Calculated properties

DFT (r2SCAN) gives Cu-for-Si substitution at the (211) twin boundary in C11b WSi2 (1 solute atom per 0.85 nm²) (remark: not checked against measurements) a min E_seg vs. substitutional solute in bulk WSi2 (E_seg < 0: segregation favored) of -0.77 eV.
DFT-PBEsol gives Al substituting for Si at the coincidence interface of tetragonal WSi2(110) with Ti-terminated TiN(111) (interfacial solute density of one atom per 0.71 nm², 4:9 surface cells in coincidence at 0.2°, TiN side strained by 1.2% and 0.4%) (remark: not checked against measurements; an idealized interface, with no sites tried inside the TiN) a min E_seg vs. substitutional solute in bulk WSi2 (E_seg < 0: segregation favored) of 0.05 eV.